a-InGaZnO₄ cooled at a rate of 270 × 10¹² K/s, O atom (bonded to 1 In, 1 Ga and 2 Zn at 1.92 to 2.26 Å), defect-free, melt-quenched sample 3; LAK on r2SCAN geometries (remark: such values missed their lab check; a learned potential made the glass); NQCC C_Q for ¹⁷O -0.97 MHz